At the r2SCAN+rVV10 level, the etch step (*Si)2(*SiH)CH + H2O2(g) → (*Si)(*SiH)CH(OH) + *Si(OH) (H2O2 breaking the C-Si back bond; C in place of the reacting Si atom) on Si(100)-(2×1), with one H on each dimer atom (1.18 nm² cell) shows a change in the cell's outward dipole (after the step, with any gaseous product gone, from the surface before the step) of 0.14 e Å. According to r2SCAN+rVV10, a neutral S atom on N's site in clean AlN(11-20) (1.07 nm² cell) (remark: the reference has a trapped carrier, so it depends on that one's depth) has a change in the cell's outward dipole (with S in the top atomic layer, from the slab with S in the fifth atomic layer) of 0.66 e Å, a change in the cell's outward dipole (with S in the second atomic layer, from the slab with S in the fifth atomic layer) of 0.55 e Å, a change in the cell's outward dipole (with S in the third atomic layer, from the slab with S in the fifth atomic layer) of 0.38 e Å and a change in the cell's outward dipole (with S in the fourth atomic layer, from the slab with S in the fifth atomic layer) of 0.17 e Å. According to r2SCAN+rVV10, the etch step (*Ge)GeH2(OH) + HF(g) + H2O(g) → *GeH + GeH2F(OH)(g) + H2O(g) (HF breaking the last Ge-Ge back bond, with H2O as the proton's relay) on Ge(111):H (1 H per top Ge) (1.25 nm² surface cell) has a change in the cell's outward dipole (after the step, with any gaseous product gone, from the surface before the step) of 0.14 e Å. According to r2SCAN+rVV10, the reaction GaMe3 → GaMe2* + Me* (dissociative adsorption) on clean monoclinic HfO₂(1̄11) (1.31 nm² supercell) (remark: the saddle may be that of another motion) has a change in the cell's outward dipole (at the transition state, from the surface before the step) of 0.15 e Å. According to r2SCAN+rVV10, the etch step (*O)SiCl3 + Cl2(g) → *OCl + SiCl4(g) (Cl2 breaking the last Si-O back bond; once the site has reacted with 2 HCl) on α-cristobalite SiO₂(101) with a surface Cl concentration of 4.9 × 10¹⁴ atoms/cm² (1.63 nm² surface cell) has a change in the cell's outward dipole (after the step, with any gaseous product gone, from the surface before the step) of -0.01 e Å. At the r2SCAN+rVV10 level, the etch step (*Ge)(*Si)Ge(OH)2 + H2O(g) + H2O(g) → (*Ge)Ge(OH)3 + *SiH + H2O(g) (H2O breaking the Ge-Si back bond, with a second H2O as the proton's relay; once the site has reacted with 1 H2O) on Si₀.₅Ge₀.₅(100)(2×1) with two H per dimer (one on each atom) (at the Ge initially bonded to O at 1.79 and 1.80 Å, Si at 2.40 Å and Ge at 2.44 Å, breaking its 2.40 Å bond, 1.22 nm² cell) (remark: one random arrangement of the alloy) shows a change in the cell's outward dipole (at the transition state, from the surface before the step) of 0.14 e Å, a Hirshfeld charge of the reacting Si atom (at the transition state) of -0.08 e, a Hirshfeld charge of the reacting Ge atom (at the transition state) of 0.43 e and a change in the cell's outward dipole (after the step, with any gaseous product gone, from the surface before the step) of -0.08 e Å. At the r2SCAN+rVV10 level, the etch step (*N)2(*NH)Si(OH) + H2O(g) + H2O(g) → (*N)(*NH)Si(OH)2 + *NH + H2O(g) (H2O breaking the Si-N back bond (to *N), with a second H2O as the proton's relay) on (0001) face of beta-Si₃N₄ carrying 6.0 NH₂ and 6.0 NH groups per square nanometer (1.50 nm² surface cell) shows a change in the cell's outward dipole (after the step, with any gaseous product gone, from the surface before the step) of 0.21 e Å. According to r2SCAN+rVV10, the etch step F2(g) → 2 F (near the surface, with no covalent bond to it), with none of the surface's bonds parted, where those two aren't free atoms, but lie 2.0 Å apart as the molecule's anion (the first reaction of F2 near the C-C back bond of (*C)3CH) on 1 ML H on diamond(111), i.e. one H atom per top-layer C atom (0.88 nm² surface cell) (remark: a state is metallic, and so sensitive to the k-mesh; the gas has taken charge in one state, which semilocal DFT tends to put too low) has a change in the cell's outward dipole (with the products adsorbed, from the surface before the step) of -1.44 e Å.